Computed values

Si3H8 on tetragonal WSi2(112), Si-terminated, precovered with CH3 (4.8 nm⁻²), 1.24 nm² cell
functional: rev-vdW-DF2
net QTAIM charge on the adsorbate: 0.00 e
adsorption-induced work function change: 0.03 eV
wavenumber of the stiffest harmonic adsorbate mode: 2157 cm^-1

zinc-blende GaP [F-43m], vacancy of Ga, net spin 3 μB at charge 0 and 2 μB at charge -1
functional: DD-r2SCAN
remark: the spin is unsure; such values missed their lab check
reorganization energy in charge state 0, from the optimized geometry of charge state -1: 0.22 eV
dimensionless Huang–Rhys coupling constant S for the defect relaxing in charge state 0 from its charge -1 geometry: 15
effective vibrational energy ħΩ of the charge 0 state along the 0/-1 configuration coordinate: 14 meV
reorganization energy in charge state -1, from the optimized geometry of charge state 0: 0.30 eV
dimensionless Huang–Rhys coupling constant S for the defect relaxing in charge state -1 from its charge 0 geometry: 17
effective vibrational energy ħΩ of the charge -1 state along the 0/-1 configuration coordinate: 16 meV

In-Ga-Zn oxide (amorphous, 1:1:4 metal atomic ratio), O atom (bonded to 1 In and 2 Zn at 1.92 to 2.06 Å), defect-free, quenched sample 5
functional: LAK on r2SCAN geometries
remark: such values missed their lab check; a learned potential made the glass
electric quadrupole coupling constant C_Q of the O-17 nucleus: 3.54 MHz

C-type Sc2O3, Mg dopant on a Sc site paired with a Zr dopant on a Sc site, in its lowest form at each charge
functional: r²SCAN
remark: not checked against measurements
lowest eigenvalue of the elastic dipole tensor in charge state 0 (positive for lattice expansion): -0.3 eV
middle principal value of the elastic dipole tensor Pij at q = 0 (positive = expands the crystal): -0.1 eV
largest eigenvalue of the defect force-dipole tensor at charge 0 (positive when the defect expands the lattice): 0.7 eV

reaction in water in which H2O2, acting with NH3, oxidizes the Si–Ge bond of Si(GeH3)3-GeH3 (a molecular model of SiGe), 3 further explicit waters, etchant at 1 mol/L, its parts already together, multistep oxidation
functional: ωB97M-V/C-PCM//B3LYP-D4
remark: this method missed its lab check
G_rel of the reactant complex (RC) at 25 °C, with the infinitely separated reactants set to zero: 47.7 kJ/mol
ΔG‡(TS1) vs. separated reactants (Si–O formation, 25 °C): 69.5 kJ/mol
free energy ΔG of the reaction intermediate referenced to infinitely separated reactants (adduct, 25 °C): 58.7 kJ/mol
free energy of the second transition state (formation of the Ge-O bond with cleavage of the Si-Ge and O-O bonds) with respect to the isolated reactants at 25 °C: 99.7 kJ/mol
ΔGPC relative to isolated reactants (T = 25 °C): -363.6 kJ/mol

o-HfO2 [Pca2_1], F dopant on an O site paired with an O vacancy defect, charge 0, spin 1/2, on the O site with 3 Hf at a mean 2.10 Å and the O site with 4 Hf at a mean 2.18 Å, about C1 symmetry, nucleus: Hf with 6 O at 2.03 to 2.23 Å, 3.35 Å from the atom with the most spin
functional: r2SCAN on HSE06 geometries
remark: hardly checked against measurements for such a metal; the electron may be partly the host's own; the orbital term is left out, and may be large; the isotropic part lacks core polarization
Hf-177 isotropic HFCC: 73.0 MHz
¹⁷⁷Hf anisotropic hyperfine parameter b (A∥ = a + 2b): 5.78 MHz

a-InZnO (In:Zn = 5:1), In atom (neighbours O at 2.16, 2.17, 2.18, 2.19, 2.24 and 2.27 Å; nearest metal In at 3.01 Å), defect-free, quenched sample 3
functional: r2SCAN ΔSCF
remark: not checked against measurements; a learned potential made the glass
In 3d binding energy relative to the average for indium in the defect-free film: -0.13 eV

reaction Rh(acac)(cod)* + O* → Rh(cyclo[CH2CH2CHCHCH2CHCHCH])(acac)* + OH* on Rh(211), acac: acetylacetonate, cod: 1,5-cyclooctadiene
functional: harmonic transition-state theory on r2SCAN+rVV10//rev-vdW-DF2
remark: the same calculation in rev-vdW-DF2 missed its lab check on barriers; an adsorbate's ring lies on the surface, and has nearly left its metal; the barrier may be far too high, as the path may not begin at the reactant's lowest pose; the slab's lower magnetic state isn't used
log₁₀(k_−1/s⁻¹), reverse step, per site with θ = 1 for each reacting adsorbate, T = 300 °C: -9.7

a shorted capacitor of polar (Pca21) Hf0.5Zr0.5O2 (001) between Mo(110) electrodes, 8 cation planes thick, ordered alloy, bcc Mo strained to fit the film, single domain, polarization counted from cubic fluorite, with Ge in place of all the outermost cations at its top interface
functional: RPBE on r2SCAN+rVV10 geometries
remark: not checked against measurements; an interface reacted
difference in average electron barrier height of the two interfaces (polarization up minus down): -0.74 eV
energy of the up-polarized state relative to the down-polarized state: -0.18 J/m2

amorphous Al2O3 on amorphous InGa3Zn2O8, O atom (bonded to 3 Al at 1.78 to 1.95 Å and 1 Zn at 2.01 Å; 1.1 Å into the amorphous Al2O3 from the interface) in a stack
functional: r2SCAN ΔSCF on HSE06 geometries
remark: atoms' shifts narrowly missed their lab check; one small model of the interface
O 1s binding energy shift relative to the average inside the amorphous Al2O3: 0.44 eV

tetragonal (P42/nmc) HfO2 with La on 6.25% of the cation sites and V on 6.25% of the cation sites, stress-free, one quasi-random Hf28La2V2O64 cell
functional: r2SCAN+rVV10
remark: not checked against measurements; the tetragonal cell is distorted, and is tetragonal only on average
pseudocubic lattice parameter, shortest axis: 5.082 Å
second-longest pseudocubic lattice parameter: 5.112 Å
pseudocubic long-axis length: 5.196 Å

4H-SiC(0001), with one OH on each top Si atom, ordered monolayer of the aminosilane C12H29NSi (O-H* + R-SiMe2(NMe2) → O-SiMe2R* + HNMe2, R = octyl)
functional: r2SCAN+rVV10 on rev-vdW-DF2 geometries
remark: not checked against measurements; on the hexagonally stacked one of this polytype's two terraces; a small difference, which magnifies errors
differential reaction energy per molecule from 2.04 to 2.44 molecules/nm² (negative = favorable): 0.5 eV
differential reaction energy per molecule from 2.44 to 3.05 molecules/nm² (negative = favorable): -1.1 eV

In-N bond breaking by HF2⁻(aq) in InN modeled as an InCl2(H2O)-NHIn(OH)2(H2O) cluster, 3 further explicit waters, etchant at 1 mol/L, a path on which the metal first binds the new group
functional: PBE0-D3(BJ)/SMD//B3LYP-D4
remark: this method missed its lab check; the metal has fewer neighbors than in many solids, so may react far more easily than its film; the metal may hold too few waters; ωB97M-V's barriers on metals are below measured ones; forms with a further bridge, which can be much lower, were left out
effective activation Gibbs energy at 25 °C (maximum rise above the lowest preceding minimum, reactants and off-path minima included): 61.8 kJ/mol
log10 of the Eyring rate constant per bond (s⁻¹) at 25 °C and 1 M etchant: 2.0

gaseous OsO2Cl, name: chlorodioxoosmium
functional: binary-encounter-Bethe (BEB) theory on G0W0 levels//ωB97X-D3(BJ)
remark: not checked against measurements
electron-impact ionisation rate coefficient for Maxwellian electrons at kT = 2 eV: 1.7e-16 m³/s
electron-impact ionisation rate coefficient for Maxwellian electrons at kT = 3 eV: 1.6e-15 m³/s
electron-impact ionisation rate coefficient for Maxwellian electrons at kT = 5 eV: 1.2e-14 m³/s
electron-impact ionisation rate coefficient for Maxwellian electrons at kT = 10 eV: 6.8e-14 m³/s

α-quartz SiO2, S dopant on an O site paired with interstitial O, charge -1, spin 1/2, about C1 symmetry, nucleus: Si with 4 O at 1.59 to 1.64 Å, 2.89 Å from the atom with the most spin
functional: HSE
remark: this charge is never the stable one; the isotropic part lacks core polarization
²⁹Si principal hyperfine coupling constant (smallest in magnitude): 12.0 MHz
middle principal silicon-29 HFC value by magnitude: 13.0 MHz
silicon-29 hyperfine interaction along the principal axis of strongest coupling: 13.2 MHz

Mg_5 cluster on an h-BN monolayer, lowest form found, unreacted with the surface
functional: r2SCAN+rVV10
remark: this method missed its lab check; a larger cell may hold a lower, longer shape
energy per atom to break the cluster up completely into isolated adatoms on the surface: 0.41 eV
reaction energy for cluster(N) → cluster(N−1) + isolated adatom, all adsorbed: 0.44 eV
formation energy per metal atom (reference: bulk metal): 1.27 eV
binding energy per atom relative to free atoms (positive = bound): 0.55 eV
energy to split into supported clusters of 3 and 2 atoms: 1.25 eV